DFT results

At the r2SCAN+rVV10 level, Pt$_2$HgTe$_4$ (space group Fd$\bar{3}$m, no. 227) shows a formation energy of -0.26 eV per atom. According to r2SCAN+rVV10, AlSbI$_6$ (space group R$\bar{3}$, no. 148) has a formation energy of -0.44 eV per atom.